DFT results

When Mg on Al's site next to Y on Al's site in wurtzite AlN (P63mc) (charge 0, spin 1/2, about Cs symmetry, nucleus: Al with 4 N at 1.87 to 1.90 Å, 4.52 Å from the atom with the most spin, mean of 2 alike) is calculated with DFT-HSE06 (remark: the sign means little, as η is near 1), the ²⁷Al nuclear quadrupole coupling constant (NQCC) is -2.22 MHz and the asymmetry parameter η is 0.95.

We ran rev-vdW-DF2 on the band of the rock of CH3 bonded to C (mixed with the twist of CH2 bonded to C and Zn; the higher in wavenumber of 2 such; one mode per cell) at the reacting site after the step O-SiMe3* + ZnEt2 → O-ZnEt* + SiMe3Et (earlier: SiMe3(NMe2) binds at O-H and loses NMe2 as HNMe2) on hydroxylated α-Al2O3(0001), with 15.3 bridging OH per nm² (1.4 nm² cell) (remark: not checked against measurements; the product may have lower forms) and found that its IR intensity per cell with the field normal to the surface is 0.0 km/mol.

When substitutional Sc on the Ga site in GaSb (Δμi = 0 for all elements, relative to the elemental phases) is calculated with DFT-HSE06 (remark: an unsure finite-size correction; a hybrid suits this metal reservoir poorly; not checked against measurements), the formation energy with the Fermi level at midgap is -0.07 eV, the defect charge state q (EF at midgap) is 0.00 e and the formation energy in the 0 charge state with the Fermi level at the valence band maximum is -0.07 eV.

When a C atom (in C9H17N2Zr; bonded to 3 H and N; C-N 1.45 Å; one of 2 alike) of the adsorbed product of the step O-H* + ZrCp(NMe2)3 → O-Zr(C5H5)(NMe2)2* + HNMe2 on hydroxylated (001) face of monoclinic-phase ZrO₂ bearing 7.5 bridging OH groups per square nanometer (surface coverage 0.93 nm⁻²) is calculated with r2SCAN+rVV10 (remark: the product may have lower forms), the shortest C–H bond length is 1.08 Å, the largest bonded C–H distance is 1.11 Å and the vertical offset Δz from the highest non-H atom of the pre-adsorption surface is 1.5 Å.

When the reaction CoCp2* → Co(cyclo[CCHCHCHCH])(Cp)* + H* on Co/Si-terminated CoSi(100) precovered with 5.1 CH3 per nm² (1.56 nm² surface supercell) is calculated with rev-vdW-DF2 (remark: this method missed its lab check on clean surfaces' barriers), the activation energy from the adsorbed reactant is 0.12 eV and the change in transition-state energy from the clean surface, with both energies relative to the gas is 0.49 eV.

We ran r2SCAN+rVV10//rev-vdW-DF2 on the reaction Ru(dmpd)2* → Ru(dmpd)* + dmpd* on Ru(0001) precovered with 7.5 NH per nm² (1.59 nm² cell, dmpd: 2,4-dimethylpentadienyl) (remark: the same calculation in rev-vdW-DF2 missed its lab check on clean surfaces' barriers; the layer has a lower arrangement that the search missed; the saddle has no imaginary mode on a rigid slab; the saddle is mainly another motion than the bond's breaking) and found that its activation energy from the adsorbed reactant is 1.56 eV and its apparent activation energy relative to the gas-phase reactant is 1.02 eV.

When an H atom (neighbours In at 1.86 Å (which has 5 O), Zn at 2.14 Å (4 O); nearest O at 2.62 and 2.85 Å) at an O vacancy holding one H (charge +1; as H on metal; the missing O was bonded to 2 In and 2 Zn; nearest metals Zn at 2.2 Å, Zn at 2.3 Å, In at 2.3 Å, In at 2.6 Å and In at 3.0 Å) in amorphous In-Zn oxide (In:Zn = 2:1) is calculated with LAK on r2SCAN geometries (remark: such values missed their lab check, which had only other elements; a learned potential made the glass), the ²H QCC (C_Q) is 0.042 MHz and the electric field gradient asymmetry parameter is 0.06.

We ran LAK on r2SCAN geometries on an In atom (bonded to 5 O; 3.13 Å from the defect) at interstitial H (charge -1; as H on metal; nearest metals Zn at 1.9 Å, Ga at 2.0 Å, In at 2.1 Å, In at 3.1 Å and In at 3.1 Å) in amorphous In-Ga-Zn oxide (In:Ga:Zn = 10:1:1) (remark: such values missed their lab check, which had only other elements; a learned potential made the glass; usually not the lowest form at this charge) and found that its C_Q (e²qQ/h) of ¹¹⁵In is -363 MHz.

When a Si dangling bond backed by two C and one N near the nitrided SiO₂/4H-SiC(11-20) interface (0.6 Å into the 4H-SiC from interface 1, total charge 0, reaction: Si• + H2O → Si-OH + H) is calculated with r2SCAN + harmonic transition-state theory (remark: one path at one site in one model; the bonds that change differ from those named; the reactants have a lower arrangement; only H's modes are counted; no tunnelling; not checked against measurements), the H/D KIE for the forward step at 125 °C is 7.3 and the H/D KIE for the forward step at 400 °C is 3.2.

We ran TASK on P on Si's site with added H near the interface of SiO2 on Si0.75Ge0.25(001) strained to Si (distance from interface 1 into the Si₀.₇₅Ge₀.₂₅: 3.5 Å) (remark: one site in one model; one charge is only metastable; the passivant doesn't stay bonded at the defect; the same calculation in HSE06 missed its lab check) and found that its energy of the +2/0 transition level relative to the valence-band edge of Si₀.₇₅Ge₀.₂₅ is -0.10 eV and its energy of the +1/0 transition level relative to the valence-band edge of Si₀.₇₅Ge₀.₂₅ is -0.27 eV.

We ran DFT-r2SCAN on a near-interface Si vacancy in Al₂O₃/Si(001) (4.6 Å into the Si from interface 2, the lower (001) face of Si against Al2O3, at a site bonded to 4 Si, Fermi level at the VBM of Si, against Si) (remark: one site in one model; a nearby site is lower; a lower state of another sort isn't counted; not checked against measurements) and found that its formation energy (q = -1) is 4.16 eV.

When an N atom (bonded to N) of intact adsorbed N2O on amorphous HfO₂ with a surface fluorine density of 6.7 nm⁻² (surface coverage 0.84 nm⁻²) is calculated with PBEsol ΔSCF on r2SCAN+rVV10 geometries (remark: its lab check passed, but had no case like this; one small patch, and a learned potential made the glass; the surface is metastable, as it has a lower form; less sure, as electrons probably drifted into a level that the hole pulls down), the binding energy Eb of the nitrogen 1s level with respect to the vacuum level of the surface without adsorbates (calibrated to one measured line) is 408.01 eV.

We ran DD-r2SCAN + one-dimensional multiphonon theory with HSE06 coupling on substitutional Bi on the La site in hexagonal La₂O₃ (P-3m1) (total spin moment of 0 μB in the +2 charge state and 1 μB in the +1 charge state) (remark: one charge is never the lowest (negative U); one vibration describes it poorly; the host also self-traps holes; such values missed their lab check badly, and real capture can be far faster) and found that its direct multiphonon hole capture cross-section at room temperature, charge state +1 is 3.7e-17 cm².

We ran DFT-HSE06 on substitutional Ru in cubic diamond (C) (charge -1, spin 1/2, about C3v symmetry, nucleus: Ru with 12 C at 1.81 to 2.58 Å, part of the defect and with the most spin) (remark: transition-metal guests' couplings missed their lab check; the orbital term is left out, and may be large) and found that its one third of the trace of the ¹⁰¹Ru hyperfine tensor is -9.24 MHz and its dipolar hyperfine coupling T of ruthenium-101 (A∥ = a_iso + 2T) is -50.9 MHz.

When an extra O atom in amorphous Ru46W28N26 (in one cell, at the highest saddle of the easiest endless path, with nearby atoms W 1.95, Ru 1.98, Ru 2.00 Å away, without zero-point energy) is calculated with DFT-r2SCAN (remark: not checked against measurements; the glass itself settled at a site, which makes this unsure; a most stable site has a host atom moved to another place, and a lower one may have been missed; for H in metallic glasses such barriers are mostly above the measured ones; a learned potential made the glass), the Ea,diff is 2.11 eV.

We ran LC-ωPBE-D3(BJ)/SMD//B3LYP-D4 on the aqueous cleavage of the Sn-O bond of Sn(CH3)(OH)2-OSn(OH)2CH3 (a cluster model of a tin-oxo resist) by F⁻ (extra explicit waters: 3, etchant: 1 M, path: new group binds to the metal first) (remark: this method missed its lab check; the metal has fewer neighbors than in many solids, so may react far more easily than its film; the metal may hold too few waters; ωB97M-V's barriers on metals are below measured ones; forms with a further bridge, which can be much lower, were left out) and found that its Gibbs free energy barrier at 25 °C (largest rise from the reactants or any preceding minimum) is 28.7 kJ/mol and its log10 k (Eyring, per bond, k in s⁻¹, 25 °C, 1 M etchant) is 7.8.